Computed values

cerussite (PbCO<sub>3</sub>), +2% biaxial strain in the (001) plane | r2SCAN+rVV10 | CBM effective mass 0.67 m₀
beta-tridymite SiO<sub>2</sub> in P6<sub>3</sub>/mmc, no. 194, at 2 GPa | PBE | CBM effective mass 0.59 m₀; vs measured: SiO2 (amorphous): electron mass = 0.5 m_e (film, tunnelling effective mass, thermally grown thin oxide, Fowler-Nordheim tunnelling)
indium gallium sulfide (InGaS<sub>3</sub>) in C2/m, no. 12, +1% biaxial strain in the (001) plane, other dimensions held | rev-vdW-DF2 | CBM effective mass 0.11 m₀
SnGeSiO<sub>6</sub> in P2, no. 3 | mBJ | CBM effective mass 0.64 m₀